[r2SCAN+U] LuPu2O4 in Fd-3m: free-carrier plasma frequency = 0.35 eV, r.m.s. Fermi speed = 1.35 ×10⁵ m/s, λ × ρ0 = 747 ×10⁻¹⁶ Ω m², spin polarization of the current = 100 %
[r2SCAN+U+rVV10] KMoCl6 in C2/c: hole effective mass along the b axis = 9.3 m_0, mh* (2° from a) = 10 m_0, valence-band hole effective mass at an angle of 2° to the reciprocal axis c* = 29 m_0